Computed values

hexagonal Re₆BC₂ [P6₃/mmc] | r²SCAN | volume: 11.7 A^3/atom
tetragonal CsTl₄Cl₅ [P4/mmm] | r2SCAN+rVV10 | volume: 28.6 A^3/atom